First-principles data

| crystal | symmetry | system | functional | result |
|---|---|---|---|---|
| tetragonal Cu4As | I4/m, tetragonal | - | N12 | second-order elastic constant C33 161.8 GPa; second-order elastic constant C44 47.19 GPa; Poisson's ratio (Hill) 0.378; longitudinal sound velocity v_l (polycrystalline) 4.384 km/s; S-wave velocity of the polycrystalline material 1.941 km/s; Debye characteristic temperature from elastic data 282.0 K |
| AlIr4 | - | (100) thin film, approximately 9 Å thick, {310} in cubic notation | LDA | workfunction 5.17 eV |
| tetragonal Au3Pd12Sb | P4/mmm, tetragonal | point defect V_Pd^{×} (site 4 of 5), 32-atom supercell | r²SCAN | electronic density of states near the Fermi level (within about 0.4 eV) 0.993 states/eV per atom |
| triclinic In4Na4As3P | P1, triclinic | - | r²SCAN | volume per atom 26.5 Å^3/atom |